Computed values

crystal	space group	system	method	isotropic ¹⁷O HFCC [MHz]	A_dip(¹⁷O) (A∥ = A_iso + 2A_dip) [MHz]	¹⁷O nuclear quadrupole coupling e²Qq/h [MHz]	integrated spin magnetization in the atom's Voronoi volume [electrons]
tetragonal hafnium orthosilicate	I4₁/amd	pair made of titanium at the hafnium position and a vacant oxygen site, charge -1, spin 1/2, about Cs symmetry, nucleus: O with 1 Si at 1.61 Å, 1 Ti at 2.11 Å and 1 Hf at 2.20 Å, 2.11 Å from the atom with the most spin	PBEsol on HSE06 geometries	6.47	-1.75	2.88	0.019